Calculations on a C_N-Si_Al pair in aluminium nitride (AlN) with DFT (r2SCAN) yield a (1+/2+) level relative to the valence band maximum of -0.39 eV and a (0/1+) level relative to the valence band maximum of 0.49 eV. With DFT (r2SCAN), we obtain for the (0001) surface of Zr2V3Ru [P63/mmc] (ending in Ru over Zr) a WF of 3.5 eV. Calculations on a substitutionally disordered alloy of Bi₂Ge₀.₅Mn₀.₅Te₄ [No. 166] with r²SCAN+rVV10 yield an average Ge–Te nearest-neighbor distance of 2.99 Å and an average Mn–Te nearest-neighbor distance of 2.93 Å. Calculations on a C_O-Mo_In pair in cubic diindium trioxide with hybrid DFT (HSE06) (remark: a level of C_O–Mo_In may be missing; shallow levels aren't counted) yield a lowest stable charge state q_min of 1 e.